First-principles data

* La2O3 [R-3]: DFT-PBEsol formation energy -3.4 eV/atom; vs measured: La2O3 (A-type, P-3m1): formation enthalpy = -1793.7 kJ/mol (298 K)
* InAl2P2Sb [Cm]: DFT (LDA) (remark: doubtful: it includes the strain energy of another functional's geometry) formation energy -0.3 eV/atom
* Pb7Si3C4 [R3m]: DFT-PBEsol formation energy 0.8 eV/atom
* Cu2HgSnTeSe3 [Cm]: DFT-HSE06 formation energy -0.4 eV/atom
* SrPd3PtAg [R3m]: DFT-HSE06 formation energy -0.4 eV/atom
* Rb2Te5 [C2/m]: vdW-DF3-opt1 (remark: doubtful: it includes the strain energy of another functional's geometry) formation energy -0.5 eV/atom
* TiSi3C4 [Cm]: r²SCAN+D3(BJ)-ATM formation energy -0.3 eV/atom
* HfZrCdAg [P4mm]: DFT-r2SCAN formation energy -0.1 eV/atom
* Fr2BaSrF6 [Fm-3m]: AM05 (remark: doubtful: it includes the strain energy of another functional's geometry) formation energy -3.3 eV/atom
* TaPt [P4/mmm]: DFT-PBEsol formation energy -0.7 eV/atom
* Na2Sb2STe2Se [P1]: AM05 formation energy -0.5 eV/atom
* CuC2N2S2 [P-1]: r²SCAN+rVV10 formation energy 0.2 eV/atom
* CuAg2C3N3S3 [Cm]: DFT-PBEsol formation energy 0.2 eV/atom
* Mg5GaSn [P4/mmm]: DFT-r2SCAN formation energy -0.1 eV/atom
* MgCd2Te3 [Pm]: DFT-r2SCAN formation energy -0.7 eV/atom
* dolomite-type SrMgC2O6: r²SCAN+D3(BJ) formation energy -2.4 eV/atom